* amorphous Ga-Zn oxide (Ga:Zn = 1:5), Zn atom (neighbours O at 1.93, 1.95 and 2.03 Å; H at 1.64 Å; nearest metal Zn at 2.58 Å; 1.64 Å from the defect) at interstitial H (charge -1; as H on metal; nearest metals Zn at 1.6 Å, Zn at 1.7 Å, Zn at 3.1 Å, Zn at 3.5 Å and Ga at 3.5 Å): LAK ΔSCF on r2SCAN geometries (remark: not checked against measurements; a learned potential made the glass; usually not the lowest form at this charge; includes a lasting rearrangement of the glass; without the cell's charged background, about 0.2 eV higher per unit of positive charge) ΔBE(Zn 2p) relative to the Zn mean in the defect-free film -0.05 eV
* cubic diamond (carbon), (Ge<sub>C</sub> + Mg<sub>C</sub>) complex, charge +1, spin 1/2, about Cs symmetry, nucleus: C with 3 C at 1.51 to 1.53 Å and 1 Ge at 1.85 Å, 4.26 Å from the atom with the most spin: r2SCAN on HSE06 geometries (remark: in a test radical the isotropic part was over 25% off the all-electron value) isotropic ¹³C hyperfine coupling constant 23.9 MHz, anisotropic ¹³C HFC A<sub>aniso</sub> (A∥ = A<sub>iso</sub> + 2A_aniso) 11.0 MHz
* atomic H adsorbed on Al-terminated θ-CuAl2(001) precovered with 19.2 H per nm², cell cross-section 1.46 nm^2: rev-vdW-DF2 (remark: this method missed its lab check on clean surfaces) formation energy with H<sub>2</sub>(g) as the reference state -0.09 eV, change in adsorbate binding energy from the clean surface (positive = weakened, negative = strengthened) 0.00 eV
* H interstitial in 1:1:1 (In:Sn:Zn) amorphous In-Sn-Zn oxide, averaged across sites: HISS + transition-state theory with r2SCAN prefactors (remark: a learned potential made the glass; not checked against measurements; in r2SCAN it would probably ionise first at some sites; a larger cell would probably lower r2SCAN's barrier at some sites) order of magnitude (log10) of the per-second rate of the lowest-barrier H hop among the metals at 100 °C, charge state -1 -1.4, order of magnitude (log10) of the per-second rate of the lowest-barrier H hop among the metals at 250 °C, charge state -1 2.9, order of magnitude (log10) of the per-second rate of the lowest-barrier H hop among the metals at 400 °C, charge state -1 5.2
* pristine monoclinic HfO<sub>2</sub>(-111), Cl atom (in Cl3Ge; bonded to Ge) of reacted GeCl4 (split into Cl3Ge (on Hf and O) and Cl (on Hf)), coverage 0.76 × 10¹⁴ cm⁻²: r2SCAN on r2SCAN+rVV10 geometries (remark: other products may be lower) ground-state q<sub>Bader</sub>(Cl) -0.46 e, Bader charge of Cl with the core hole (hole charge included) 0.17 e, Bader electron gain ΔN of the adsorbate in response to core ionization (overestimates the transferred charge) 0.23
* orthorhombic nickel monosilicide (Pnma, no. 62), nitrogen-oxygen complex with each atom occupying its own nickel vacancy in an off-centre position, MnP type, 96-site supercell, r = 4.03 Å (lattice-site distance 2.69 Å), no common host neighbours, N has 3 Si and 1 Ni nearest neighbours, O has 3 Si: PBEsol on rescaled r2SCAN geometries (remark: not checked against measurements; may include binding to the vacancies beside the guests; the interaction reaches far, so further shells and periodic images may matter) binding energy (positive for attraction) -0.102 eV
* initially bare TiN(111), ending in Ti, then modified (N replaced by 3 Cl: 3.2 per nm²), recoil ejection of Cl from the surface, Cl knocked outward at 0° to the surface normal, no atom higher, 3 Cl-Ti bonds to the substrate, 0.93 nm² supercell at 0 K: r2SCAN molecular dynamics (remark: not checked against measurements) recoil ejection threshold 4.84 eV, threshold recoil energy / frozen-atom removal energy 1.03
* Mn monomer at an A step (square microfacet) on Os(0001): transition-state theory on r2SCAN+rVV10 (remark: this method missed its lab check on barriers) on-terrace surface-diffusion hopping rate per path at 25 °C 3.5e+09 s⁻¹, on-terrace surface-diffusion hopping rate per path at 100 °C 1.3e+10 s⁻¹, on-terrace surface-diffusion hopping rate per path at 250 °C 5.8e+10 s⁻¹